Simulation summary

1. GaAs (110) surface, bare before adsorption, with 1.5 × 10¹⁴ Cl atoms/cm² adsorbed, reaction Cl(g) → Cl(surface), 1.35 nm² cell: rev-vdW-DF2//r2SCAN+rVV10 (remark: r2SCAN+rVV10 missed its lab check on metals) ΔEr averaged over coverage from 0 to this value -2.97 eV
2. NH₂/NH-terminated β-Si₃N₄(0001) (6.0 NH₂ nm⁻², 6.0 NH nm⁻²), reaction N-HfCl3* + NH3 + NH3 → N-HfCl2(NH2)* + NH3·HCl (co-reactant's ligand exchange; following N-H* + HfCl4 → N-HfCl3* + HCl; the grafted Hf is bonded to one N and three NH2 of the surface), 1.50 nm² cell: ωB97M-V//r2SCAN+rVV10 (remark: r2SCAN+rVV10 missed its lab check on barriers) energy barrier measured from the adsorbed state 0.62 eV, apparent activation energy (TS relative to the separated reactants) -0.27 eV, reverse barrier from an intermediate 0.39 eV
3. bare Mo(110) surface, reaction AlEt3 → AlEt2* + Et* (AlEt3 = triethylaluminium), 1.12 nm² cell: r2SCAN+rVV10 dTS(Al–C) of the bond cleaved in the reaction 2.35 Å, lower bound for the imaginary normal-mode frequency of the first-order saddle point 76 cm⁻¹
4. HfZrO4 (space group Pc), Al on Hf's site next to C on O's site, an ordered alloy, in its lowest form at each charge: r2SCAN (remark: not checked against measurements) min eig(Pij), elastic dipole tensor, q = +3, EF − E_VBM = 0 (positive for expansion) 1.7 eV, median eigenvalue of Pij for q = +3 and EF = Ev (positive = lattice expansion) 6.8 eV, largest eigenvalue of the defect force-dipole tensor at charge +3, with the Fermi level at the valence band edge (positive when the defect expands the lattice) 10.3 eV
5. amorphous InGaZnO₄ generated with a cooling rate of 270 K/ps, O atom (neighbours Ga at 1.84 Å (which has 5 O), Zn at 1.92 Å (4 O), In at 2.10 Å (5 O)), defect-free, quenched sample 3, 1 eV broadening, energy scale calibrated to ZnO's measured peak: r2SCAN with a full core hole (remark: not checked against measurements; a learned potential made the glass) oxygen K-edge photoabsorption cross section at peak 1 of 3 1.14 Mb, O K-edge XANES peak height (absolute cross section, 2nd of 3 peaks) 0.60 Mb, O K-edge NEXAFS cross section at the 3rd of 3 maxima 0.45 Mb
6. Nb₇B₆C₃ (space group Cmmm), r2SCAN structure, axes a < c < b: LAK + Boltzmann transport with a constant mean free path (remark: not checked against measurements) transverse orbital magnetoresistance Δρ/ρ at Bλ = 100 T nm (averaged over three axes) 6.0 %, transverse orbital magnetoresistance Δρ/ρ at Bλ = 1000 T nm (averaged over three axes) 120 %, orbital Δρ∥/ρ0 averaged over three axes at Bℓ = 100 T·nm 2.9 %, orbital Δρ∥/ρ0 averaged over three axes at Bℓ = 1000 T·nm 32 %
7. an isolated pair of neutral Ru and Tl atoms, lowest electronic state found, relative to the separate atoms: scalar-relativistic r2SCAN (remark: not checked against measurements) pair potential V(r) at r = 0.4 Å 8028.9 eV, pair potential V(r) at r = 0.45 Å 5598.0 eV, pair potential V(r) at r = 0.5 Å 4014.9 eV, pair potential V(r) at r = 0.6 Å 2217.8 eV, pair potential V(r) at r = 0.7 Å 1284.2 eV, pair potential V(r) at r = 0.8 Å 756.5 eV
8. one Pt atom on a free-standing trigonal-prismatic (1H) WSe₂ monolayer missing one Se atom from its upper face, where it lands from above, in a periodic sheet of 80 atoms: HSE06+rVV10 on r2SCAN+rVV10 geometries absolute HOMO level on the vacuum scale, atom side -5.49 eV, absolute LUMO level on the vacuum scale, atom side -3.66 eV
9. amorphous SiO₂ film surface with an areal OH density of 4.1/nm², reaction [C4H9O3P]H* + MoOCl4 → [C4H9O3P]MoOCl3* + HCl at a full inhibitor layer of butylphosphonic acid (bound by BuPO3H2 + OH* → PC4H10O3* + H2O; 3.4 per nm²), 1.45 nm² cell, gas at 10 Pa: transition-state theory on HSE06-D3(BJ)//r2SCAN+rVV10 (remark: not checked against measurements; an unconfirmed saddle; one patch of a glass that a learned potential made; the slab has a lower form; with estimated vibrations) Arrhenius Ea of the reaction from the adsorbed state at 400 °C 0.94 eV, log10 of the rate constant from the adsorbed state in s⁻¹ at 400 °C 5.5, log10 of the reaction probability per surface collision at 400 °C -5.8
10. aqueous acid–base equilibrium [CrO₂(OH)₂] ⇌ H⁺ + [CrO₃(OH)]⁻: DLPNO-CCSD(T)/CBS//B3LYP-D4 plus ωB97M-V/SMD solvation with no outer waters and a literature proton hydration energy (remark: the same calculation in ωB97M-V/SMD missed its lab check; the method's mean absolute error on like measurements is 4.4 log units; a large T1 diagnostic) −log₁₀ Ka (T = 25 °C) -4.1
11. two-atom system of uncharged P and Os in free space, lowest electronic state found: scalar-relativistic r2SCAN excitation energy from the lowest to the next electron configuration found at 2 Å 0.37 eV
12. ZrAl (space group Cmcm), Al_Zr-V_Zr pair: r2SCAN (remark: this method missed its lab check on diffusion in compounds; its lowest form is Al vacancy plus 2 × Al on Zr's site; uses lower magnetic states in which it wasn't relaxed) effective defect formation energy in the stoichiometric compound at 300 °C 4.00 eV